| compound | space group | method | result |
|---|---|---|---|
| trigonal RuLiCs2Cl6 | #164 | r²SCAN+rVV10 | electron density of states mass 11 m_e; effective density of conduction states at 300 K 9.7e+20 per cm³; distance to the next conduction band of its spin 1.20 eV; hole mass 9.6 m_e; hole density of states mass 6.8 m_e; effective density of valence states at 300 K 4.5e+20 per cm³ |
| triclinic Cu2MnP2O8 | #1 | r²SCAN+U | electron density of states mass 26 m_e; effective density of conduction states at 300 K 3.4e+21 per cm³; distance to the next conduction band of its spin 0.23 eV; hole mass 15 m_e; hole density of states mass 15 m_e; effective density of valence states at 300 K 1.4e+21 per cm³ |
| spinel Mn3MgLi2O8 | - | r²SCAN+U | electron density of states mass 1.6 m_e; effective density of conduction states at 300 K 5.1e+19 per cm³; distance to the next conduction band of its spin 0.00 eV; distance to the conduction bottom of the other spin 0.52 eV; hole mass 13 m_e; hole density of states mass 11 m_e |
| triclinic C7H5N3O6 | #2 | r²SCAN+rVV10 | electron density of states mass 5.7 m_e; effective density of conduction states at 300 K 3.4e+20 per cm³; distance to the next conduction band 0.05 eV; hole mass 8.1 m_e; hole density of states mass 10 m_e; effective density of valence states at 300 K 8e+20 per cm³ |
| trigonal InAgP2Se6 | #163 | r²SCAN+rVV10 | electron density of states mass 0.22 m_e; effective density of conduction states at 300 K 2.6e+18 per cm³; distance to the next conduction band 0.74 eV; hole mass 1.5 m_e; hole density of states mass 4.8 m_e; effective density of valence states at 300 K 2.6e+20 per cm³ |
| triclinic C24H24CoN6O4 | #2 | r²SCAN+rVV10 | electron density of states mass 6.0 m_e; effective density of conduction states at 300 K 3.7e+20 per cm³; distance to the next conduction band of its spin 0.22 eV; distance to the conduction bottom of the other spin 0.30 eV; hole mass 13 m_e; hole density of states mass 7.6 m_e |
| monoclinic V2CsP5O16 | #7 | r²SCAN+U | electron density of states mass 11 m_e; effective density of conduction states at 300 K 9e+20 per cm³; distance to the next conduction band of its spin 0.00 eV; distance to the conduction bottom of the other spin 1.26 eV; hole mass 13 m_e; hole density of states mass 7.9 m_e |
| C6H4B2Cl6N2Se | C2/c | r²SCAN+rVV10 | electron density of states mass 12 m_e; effective density of conduction states at 300 K 9.8e+20 per cm³; distance to the next conduction band 0.00 eV; hole mass 7.4 m_e; hole density of states mass 7.2 m_e; effective density of valence states at 300 K 4.9e+20 per cm³ |